Computed values

| Compound | Space group | System | Theory | Remark | Result |
|---|---|---|---|---|---|
| IGZO (ZnInGaO₄) | No. 160 | Sc_In, direction-averaged, ordered cell, neutral charge state, n_def = 1×10^20 cm^-3 | PBEsol (partly with r2SCAN force constants) + T-matrix and Boltzmann transport | the same calculation in r2SCAN missed its lab check; the real, disordered material conducts heat much less well | κL at 200 K 37.4 W m-1 K-1; κL at 400 K 15.5 W m-1 K-1; κL at 600 K 9.74 W m-1 K-1 |
| diamond (carbon) | - | F_C, charge state -1, 2 unpaired electrons, free-carrier scattering neglected, defect concentration 1 × 10²⁰ cm⁻³ | PBEsol (partly with r2SCAN force constants) + T-matrix and Boltzmann transport | the same calculation in r2SCAN missed its lab check on dopants that give free carriers; leaves out scattering by the defect's spin or reorientation; from a small supercell, whose images affect the defect strongly | κL at 200 K 1210 W m-1 K-1; κL at 400 K 505 W m-1 K-1; κL at 600 K 421 W m-1 K-1 |
| zinc-blende GeSi | F-43m | ordered model | PBEsol (partly with r2SCAN force constants) + Boltzmann transport (3- and 4-phonon and isotope scattering) | not checked against measurements; the real, disordered material conducts heat much less well | κL at 200 K 170 W m-1 K-1; κL at 300 K 109 W m-1 K-1; κL at 400 K 78.5 W m-1 K-1; κL at 600 K 48.7 W m-1 K-1 |
| indium monophosphide (InP) | - | Bᵢ, q = +1, defect density 1×10²⁰ cm⁻³, without phonon-carrier scattering | PBEsol (partly with r2SCAN force constants) + T-matrix and Boltzmann transport | the same calculation in r2SCAN missed its lab check on dopants that give free carriers; the defect's scattering is probably a little low | κL at 200 K 24.3 W m-1 K-1; κL at 400 K 13.5 W m-1 K-1; κL at 600 K 9.31 W m-1 K-1 |